Simulation summary

| formula | symmetry | functional | remark | result |
|---|---|---|---|---|
| AgCu4Sn | F-43m | r²SCAN | - | V/N 14 Å^3/atom |
| AuCu3-type Sn3Y | - | GGA-PBEsol | without LO-TO splitting | maximum zone-center phonon frequency (no LO-TO splitting) 152 cm^-1 |